Calculated properties

amorphous Zr0.6Sm0.4O1.8 on 4H-SiC was studied in r2SCAN with hybrid band edges (remark: a learned potential made the glass; this method failed a lab check: barrier for electrons; 4f levels left out), where its electron barrier equals 0.418 eV.
the Sb(01-12)/single-layer PdSe2 contact was studied in r2SCAN+rVV10 with HSE06 band edges (remark: this method failed a lab check: a barrier's change between two contacts, against spectra), where its electron barrier equals 0.752 eV and its hole barrier equals 1.493 eV.
Within r2SCAN with HSE06 band edges, NiSi on top of Si(111), with segregated Mg (remark: this method failed its lab check) is found to have an electron barrier of 0.43 eV and a hole barrier of 0.68 eV.
Within r2SCAN+rVV10 with HSE06 band edges, the Nb2O5(110) (B-type pentoxide structure)/In(101) interface is found to have an electron barrier of 0.64 eV.
the Y2Si2O7(110) (thortveitite structure)/Co(0001) interface was studied in r2SCAN+rVV10 with HSE06 band edges, where its electron barrier equals 2.50 eV.
Within r2SCAN with HSE06 band edges, RuB2 on top of AlN(0001) (remark: this method failed its lab check) is found to have an electron barrier of 2.57 eV and a hole barrier of 3.03 eV.
Rh2Sb on β-Ga2O3(100) was studied in r2SCAN with HSE06 band edges (remark: this method failed its lab check), where its electron barrier equals 0.84 eV and its hole barrier equals 3.35 eV.
Within r2SCAN with hybrid band edges, a-Ca0.9Al0.1O1.05/GaAs (remark: a learned potential made the glass; this method failed its lab check) is found to have an electron barrier of 1.645 eV and a hole barrier of 2.421 eV.
ScCu2Ga on SiGe(110) was studied in r2SCAN with HSE06 band edges (remark: this method failed its lab check), where its electron barrier equals 0.51 eV and its hole barrier equals 0.53 eV.
Within r2SCAN with HSE06 band edges, CoSi2 on top of GaP(001) (remark: this method failed a lab check: a barrier's change between two contacts on one III–V crystal; this method failed a lab check: a barrier's change between two nitrides or other such compounds on Si or Ge) is found to have an electron barrier of 1.32 eV and a hole barrier of 0.92 eV.
La3Sn7 on top of Si(001) was studied in r2SCAN with HSE06 band edges (remark: this method failed its lab check), where its electron barrier equals 0.31 eV and its hole barrier equals 0.81 eV.
Within r2SCAN with HSE06 band edges, V2C on top of β-Ga2O3(001) (remark: this method failed its lab check) is found to have an electron barrier of 0.02 eV and a hole barrier of 4.17 eV.
Na(110) on BeAl2O4(100) (olivine structure) was studied in r2SCAN+rVV10 with HSE06 band edges, where its electron barrier equals 4.46 eV.
the Nb3Si(100)/WO3(001) contact was studied in r2SCAN+rVV10 with HSE06 band edges (remark: this method failed a lab check: a barrier's change between two metals on one substrate), where its electron barrier equals -0.88 eV and its hole barrier equals 2.55 eV.
Within r2SCAN+rVV10 with HSE06 band edges, Pm-3m NiAl(110) on C2/c V2Se9(110) (remark: this method failed a lab check: a barrier's change between two metals on one substrate) is found to have an electron barrier of 0.74 eV and a hole barrier of 0.79 eV.
Within r2SCAN with hybrid band edges, a-MgO/InGaSb2 (remark: a learned potential made the glass; this method failed its lab check) is found to have an electron barrier of 2.427 eV and a hole barrier of 3.113 eV.
Within r2SCAN+rVV10 with HSE06 band edges, the LaAlO3(11−20) (rhombohedral perovskite structure)/V(110) interface is found to have an electron barrier of 1.21 eV.
W on top of GaAs(001) was studied in r2SCAN with HSE06 band edges (remark: this method failed a lab check: a barrier's change between two contacts on one III–V crystal; this method failed a lab check: a barrier's change between two nitrides or other such compounds on Si or Ge), where its electron barrier equals 0.71 eV and its hole barrier equals 0.51 eV. Experimentally, W on GaAs has a Schottky barrier for electrons of 0.8 eV (photoelectric response).
Cmcm ZrSi2(001) on C2/c NdNbO4(010) was studied in r2SCAN+rVV10 with HSE06 band edges (remark: this method failed a lab check: a barrier's change between two metals on one substrate; 4f levels left out), where its electron barrier equals 0.62 eV and its hole barrier equals 4.56 eV.
the Cu3Sn(021)/Na3OCl(100) contact was studied in r2SCAN+rVV10 with HSE06 band edges (remark: this method failed a lab check: a barrier's change between two metals on one substrate), where its electron barrier equals 0.42 eV and its hole barrier equals 3.25 eV.
Within r2SCAN+rVV10 with HSE06 band edges, R-3c Ti2O3(11-20) on Fm-3m MgO(100) (remark: this method failed a lab check: a barrier's change between two metals on one substrate) is found to have an electron barrier of 2.45 eV and a hole barrier of 4.24 eV.
GdB2 on top of BP(001) was studied in r2SCAN with HSE06 band edges (remark: this method failed its lab check; 4f levels left out), where its electron barrier equals 1.23 eV and its hole barrier equals 0.71 eV.
Within r2SCAN+rVV10 with HSE06 band edges, the SrTl(110)/MoO3(100) contact (remark: this method failed a lab check: a barrier's change between two metals on one substrate) is found to have an electron barrier of 0.24 eV and a hole barrier of 2.96 eV.
Nb(110) on Nb2O5(111) (B-type pentoxide structure) was studied in r2SCAN+rVV10 with HSE06 band edges, where its electron barrier equals 0.32 eV.